Computed values

| formula | space group | case | method | remark | surface energy per unit area [J/m²] |
|---|---|---|---|---|---|
| (1 1 0) cubic ZrRuIrAl surface | F$\bar{4}$3m, cubic | 8.8 Å film | PBEsol | - | 2.4 |
| (0 0 1) orthorhombic CaIrIn$_{4}$ surface | Pmma, orthorhombic | 7.4 Å film | HSEsol | doubtful: it includes the strain energy of another functional's geometry | 1.1 |
| (10$\bar{1}$0) hexagonal Sc$_{3}$NiGa$_{3}$Ge$_{2}$ surface | P$\bar{6}$2m, hexagonal | 5.7 Å film | HSEsol | doubtful: it includes the strain energy of another functional's geometry | 1.3 |
| (11$\bar{2}$0) layered LiRhO$_{2}$ surface | R$\bar{3}$m, rhombohedral | 6.1 Å film | PBEsol | - | 2.1 |
| Ti2Co2Cu | P4/mbm | (100) surface, 10.0 Å film | PBEsol | - | 2.4 |
| (1 1 1) L12 MnPd$_{3}$ surface | - | 6.7 Å film | HISS | doubtful: it includes the strain energy of another functional's geometry | 1.3 |
| (1 0 0) tetragonal RhCo$_{2}$Pt surface | I$\bar{4}$m2, tetragonal | 7.4 Å film | optB88-vdW | doubtful: it includes the strain energy of another functional's geometry | 2.5 |
| Sr6Rh2Ag | P-31m | (11-20) surface, 3.7 Å film | PBEsol | - | 0.6 |
| (1 1 0) tetragonal HfZr$_{4}$C$_{5}$ surface | I4/mmm, tetragonal | 4.7 Å film | r2SCAN | - | 1.8 |
| TiPt2Cu | P4/mmm | (110) surface, 6.8 Å film | HSE06 | doubtful: it includes the strain energy of another functional's geometry | 1.6 |
| Ta3Au | P4/mmm | (110) surface, 9.5 Å film | r2SCAN | - | 2.2 |
| Sn3AsTe2 | C2/m | (001) surface, 13.1 Å film | vdW-DF3-opt1 | doubtful: it includes the strain energy of another functional's geometry | 0.4 |
| (1 1 1) cubic Rh$_{3}$Ga surface | Pm$\bar{3}$m, cubic | 10.9 Å film | PET-OMat-S (machine-learned potential) | - | 1.5 |
| (1 1 0) cubic Ti$_{2}$CrIr surface | Fm$\bar{3}$m, cubic | 6.4 Å film | PBEsol | - | 2.7 |
| (0 0 1) CrB-type YSi surface | - | 17.1 Å film | HSE06 | doubtful: it includes the strain energy of another functional's geometry | 1.3 |
| (0 1 0) monoclinic NiWO$_{4}$ surface | - | 11.2 Å film | r2SCAN+rVV10 | not the ground state; doubtful: it includes the strain energy of another functional's geometry | 1.3 |